thermal ALD of Al3Sc on Al/Sc-terminated Al3Sc(111) from Sc(N(CH3)2)3, then AlH3(N(CH3)3), doses: 10 Pa for 2 s then 100 Pa for 10 s, with 5 s purges
functional: a mean-field microkinetic model on rev-vdW-DF2 (worse than guessing on published processes)
remark: this model missed its lab check; growth from the precursor alone may be false; the model has no sink for the precursor's carbon, so any that stays limits growth; saturation is unsure, as dense layers rebuild the surface; the cycles deposit an excess of the co-reactant's metal, with solid AlN favoured; the co-reactant alone keeps depositing its own metal
net growth per cycle (GPC) of Sc at 100 °C: 0.00 atoms/nm²

thermal ALD of ScSi on Sc/Si-terminated ScSi(010) (axes c < a < b) from ScCl3, then Si2Cl6, then H2, doses: 10 Pa for 2 s then 100 Pa for 10 s then 100 Pa for 10 s, with 5 s purges
functional: a mean-field microkinetic model on r2SCAN+rVV10//rev-vdW-DF2 (worse than guessing on published processes)
remark: this model missed its lab check; the model has no silicide that is richer in Si; some by-products' volatility is assumed; saturation is unsure, as dense layers rebuild the surface; no growth of ScSi, with solid ScCl3 favoured; that may be false, as this functional puts deposition too far uphill
net growth per cycle (GPC) of Sc at 100 °C: 0.00 atoms/nm²